Simulation summary

polar orthorhombic (Pca21) HfO2 with Al on 6.25% of the cation sites, Ti on 3.12% of the cation sites and compensating vacancies on 1.56% of the O sites, stress-free, one quasi-random Hf29Al2TiO63 cell
functional: HSE06 on r2SCAN+rVV10 geometries
remark: not checked against measurements
calculated energy gap (counting any defect levels): 5.0 eV